Calculated properties

We ran DFT (LDA) on cubic cesium lithium indium chloride (Cs$_2$LiInCl$_6$) (No. 225) (remark: doubtful: it includes the strain energy of another functional's geometry) and found that its formation energy is -1.9 eV atom⁻¹.